Formula & System & Theory & Remark & Infrared intensity gained (per cell, as that of one line of the same height) [km/mol] \\
\hline
Ir(111), with a quarter layer of O in fcc hollows (2×2) & gain peak (mostly the O-H stretch of weakly hydrogen-bonded OH bonded to two Ir) in the infrared difference spectrum (after less before, reacting groups only, field normal to the surface, 20 cm-1 line width) of the step Ru(EtCp)2 → C14H17Ru* + H* (Ru(EtCp)2 dissociates at a C-H bond of an ethyl's CH3), in-plane cell area of 1.0 nm² & r²SCAN+rVV10 & not checked against measurements; the product may have lower forms & 7.9 \\
amorphous HfO2 with 6.7 OH per nm² & gain peak (mostly the antisymmetric deformation of CH3 bonded to Si) in the infrared difference spectrum (after less before, reacting groups only, field normal to the surface, 20 cm-1 line width) of the step O-H* + SiMe3(NMe2) → O-SiMe3* + HNMe2, 1.2 nm² cell & r²SCAN+rVV10 & not checked against measurements; one small patch, and a learned potential made the glass; the product may have lower forms & 1.7 \\
Ge(100)-(2×1), with one H on each dimer atom & gain peak (mostly the C-H stretch of CH2 bonded to C and N; the higher in wavenumber of 2 such) in the infrared difference spectrum (after less before, reacting groups only, field normal to the surface, 20 cm-1 line width) of the step Ge-H* + Hf(NEtMe)4 → Ge-NEtMe* + HfH(NEtMe)3, 1.3 nm² cell & r²SCAN+rVV10 & not checked against measurements; the product may have lower forms & 5.0 \\
diamond(111), with one H on each top C atom & gain peak (mostly the antisymmetric C-H stretch of CH3 bonded to N; the lower in wavenumber of 2 such) in the infrared difference spectrum (after less before, reacting groups only, field normal to the surface, 20 cm-1 line width) of the step C-H* + Hf(NMe2)4 → C-Hf(NMe2)3* + HNMe2, 0.9 nm² cell & r²SCAN+rVV10 & not checked against measurements; the product may have lower forms & 150 \\
otherwise H-covered Si(110) & gain peak (mostly the Si-H stretch of SiH bonded to three Si; the higher in wavenumber of 2 such) in the infrared difference spectrum (after less before, reacting groups only, field normal to the surface, 20 cm-1 line width) of the step H2O(g) → OH* + H* (at two bonded surface atoms (bare Si and bare Si)), 1.3 nm² cell & r²SCAN+rVV10 & not checked against measurements; the product may have lower forms & 1.9 \\
uncovered (0001) face of ruthenium & gain peak (mostly the umbrella of CH3 bonded to N) in the infrared difference spectrum (after less before, reacting groups only, field normal to the surface, 20 cm-1 line width) of the step Ta(NMe2)5 → Ta(NMe2)4* + NMe2*, in-plane cell area of 1.0 nm² & r²SCAN+rVV10 & not checked against measurements; the product may have lower forms & 4.2 \\
OH-terminated α-cristobalite SiO$_{2}$(101) with 4.9 single Si-OH groups per nm² & gain peak (mostly the O-H stretch of weakly hydrogen-bonded OH bonded to Si; the lower in wavenumber of 2 such) in the infrared difference spectrum (after less before, reacting groups only, field normal to the surface, 20 cm-1 line width) of the step O-H* + RuCpEt(CO)2 → O-Ru(C5H5)(CO)2* + C2H6, in-plane cell area of 1.6 nm² & r²SCAN+rVV10 & not checked against measurements; the product may have lower forms & 18 \\
β-Si$_{3}$N$_{4}$(0001) with surface densities of 6.0 nm⁻² for NH$_{2}$ and 6.0 nm⁻² for NH & gain peak (mostly the N-H stretch of hydrogen-bonded NH bonded to two Si) in the infrared difference spectrum (after less before, reacting groups only, field normal to the surface, 20 cm-1 line width) of the step N-H* + Si(nPr)(OMe)3 → N-Si(nPr)(OMe)2* + MeOH, in-plane cell area of 1.5 nm² & r²SCAN+rVV10 & not checked against measurements; the product may have lower forms & 50 \\